Compound, Space group, Case, Functional, Result
CdI2-type TiTe2, -, -, PBE+D3(BJ), "density of states within about 0.2 eV of the Fermi level 0.474 states/eV per atom; mean Fermi velocity 4.586 10⁵ m/s; Drude plasma energy (mean over directions) 3.478 eV; Drude plasma energy (in the basal plane) 3.941 eV; resistivity times mean free path, ρλ (mean over directions) 20.50 10⁻¹⁶ Ω m²; resistivity times mean free path, ρλ (in the basal plane) 15.94 10⁻¹⁶ Ω m²"
BiSbSe3, Immm, -, LDA, density of states within about 0.2 eV of the Fermi level 0.530 states/eV per atom
CrCoSeTe, P3m1, -, PW91, density of states within about 0.2 eV of the Fermi level 0.444 states/eV per atom; mean Fermi velocity 2.810 10⁵ m/s; spin polarisation near the Fermi level 28.03 %; largest spin moment on one atom 3.047 μB
Ag, C2/m, (001) in-plane biaxial strain of +2.4%, LDA, "density of states within about 0.2 eV of the Fermi level 0.258 states/eV per atom; mean Fermi velocity 14.38 10⁵ m/s; energy relative to the unstrained cell 5.066 meV/atom; mean in-plane stress, positive in tension 1.637 GPa"
Zr4CN2, I4/mmm, -, PBEsol, density of states within about 0.2 eV of the Fermi level 0.507 states/eV per atom
NiW, P4/mmm, (001) in-plane biaxial strain of -0.8%, LDA+SOC, density of states within about 0.2 eV of the Fermi level 0.946 states/eV per atom; mean Fermi velocity 4.031 10⁵ m/s
MoW, Cmmm, (001) in-plane biaxial strain of -1.5%, PBEsol, "density of states within about 0.2 eV of the Fermi level 0.535 states/eV per atom; mean Fermi velocity 7.913 10⁵ m/s; mean in-plane stress, positive in tension -8.331 GPa"
ZnTi, R-3m, -, PBE, density of states within about 0.2 eV of the Fermi level 0.714 states/eV per atom; mean Fermi velocity 3.659 10⁵ m/s
γ-CuTi-type AgTi, -, -, r2SCAN, density of states within about 0.2 eV of the Fermi level 0.577 states/eV per atom
TaWS2Se2, P-6m2, -, PBE, density of states within about 0.2 eV of the Fermi level 0.439 states/eV per atom
Pb3Ge2Sn, P3m1, -, WC, density of states within about 0.2 eV of the Fermi level 0.204 states/eV per atom
TiMgB4, Pmmm, -, PBE, density of states within about 0.2 eV of the Fermi level 0.303 states/eV per atom
Ni2NCl, P3m1, -, RPBE, density of states within about 0.2 eV of the Fermi level 0.933 states/eV per atom; mean Fermi velocity 2.088 10⁵ m/s
Hf4ZrN5, R-3m, -, PW91, density of states within about 0.2 eV of the Fermi level 0.328 states/eV per atom
WNbS4, -, two-dimensional structure, GFN1-xTB (tight binding), density of states within about 0.2 eV of the Fermi level 0.796 states/eV per atom
AlB2-type ZrB2, P6/mmm, -, PBE, density of states within about 0.2 eV of the Fermi level 0.104 states/eV per atom
CrTi2N3, P-3m1, +2.25% shear deformation between [1-100] and [0001], PBEsol, density of states within about 0.2 eV of the Fermi level 0.481 states/eV per atom; spin polarisation near the Fermi level 13.63 %; largest spin moment on one atom 2.038 μB; energy relative to the unstrained cell 3.026 meV/atom; shear stress 4.685 GPa
Cu3Ti-type SnCu3, -, (001) in-plane biaxial strain of -1.2%, r²SCAN+rVV10, "density of states within about 0.2 eV of the Fermi level 0.254 states/eV per atom; energy relative to the unstrained cell 2.267 meV/atom; mean in-plane stress, positive in tension -2.026 GPa"
hcp Cu, P63/mmc, (11-20) in-plane biaxial strain of -1.2%, WC, "density of states within about 0.2 eV of the Fermi level 0.321 states/eV per atom; mean Fermi velocity 9.673 10⁵ m/s; energy relative to the unstrained cell 2.723 meV/atom; mean in-plane stress, positive in tension -3.015 GPa"
VNb3CN3, Pmm2, "+2% [010] uniaxial strain, lateral dimensions fixed", r2SCAN, density of states within about 0.2 eV of the Fermi level 0.550 states/eV per atom
HgAc4LiGe2, R-3m, "+3% [0001] uniaxial strain, lateral dimensions fixed", rev-vdW-DF2, density of states within about 0.2 eV of the Fermi level 1.016 states/eV per atom
Mo2W5, Fmmm, -, LDA (VWN), density of states within about 0.2 eV of the Fermi level 0.549 states/eV per atom
tetragonal CsO2, I4/mmm, (001) in-plane biaxial strain of -3.6%, LDA, "density of states within about 0.2 eV of the Fermi level 2.010 states/eV per atom; mean Fermi velocity 1.138 10⁵ m/s; energy relative to the unstrained cell 16.18 meV/atom; mean in-plane stress, positive in tension -3.801 GPa"
NbHf4, P-3m1, pressure: 0.5 GPa, LDA, density of states within about 0.2 eV of the Fermi level 0.934 states/eV per atom